Calculated properties

## Bi3SbSe6 [P21/m], (010) surface, 6.1 Å film
GGA-PBEsol results
remark: doubtful: the cells may differ in a second way, such as a distortion that only some of them made, so their differences needn't come from the stated change
theoretical electronic band gap: 1.04 eV

## hcp aluminum [P6_3/mmc, #194], germanium at a substitutional site, 2.08% Ge
DFT-LDA results
mean density of states in a window of roughly ±0.4 eV centred on EF: 0.434 states/eV per atom

## SnLiAs [R-3m, #166], germanium substitutional on arsenic, 12.5% Ge
r²SCAN results
theoretical gap between the highest occupied and lowest unoccupied levels: 0.000 eV

## cubic boron nitride, lead substitutional on boron, 1 in 27
GGA-PBEsol results
remark: doubtful
total spin magnetic moment of the cell: 0.440 μ_B
largest single-site spin moment (m_max): 0.065 μ_B

## Ti6ZrGe4 [R-3m, #166]
PET-OMat-S (machine-learned potential) results
lowest ω_opt(Γ) (< 0 if imaginary): 77.21 cm⁻¹

## PdRh [P-3m1, #164]
PET-OMat-S (machine-learned potential) results
atomic volume: 14.7 Å³ per atom

## AlB2-type VB2 [P6/mmm], Lu substituting for V, 1 in 8
MACE-MPA-0 (machine-learned potential) results
substitutional energy: 0.89 eV

## ZrNbSb [Pnma]
optB88-vdW results
mean density of states in a window of roughly ±0.4 eV centred on EF: 0.511 states/eV per atom

## (110) YLa4Se5 surface [I4/mmm, #139], 8.9 Å film
GGA-PBEsol results
mean density of states in a window of roughly ±0.2 eV centred on EF: 0.516 states/eV per atom

## Hf5S6Se4 [C2/m, #12], antimony substitutional on selenium (site 1 of 2), 1 in 12
HSE06+D3(BJ) results
remark: doubtful: it includes the strain energy of another functional's geometry
substitutional energy: 3.22 eV

## Ag2Ca [Imma, #74], neutral silver monovacancy, 24-atom cell
r²SCAN results
average outward breathing displacement of the defect's nearest neighbours: -0.168 Å
greatest distance moved by any host atom: 1.384 Å

## (11-20) Cu3Sr surface [R-3m, #166], 8.3 Å film
r²SCAN results
mean NN distance: 2.545 Å
distance between the top and bottom atomic planes of the slab: 6.583 Å
separation of the closest pair of atoms: 2.390 Å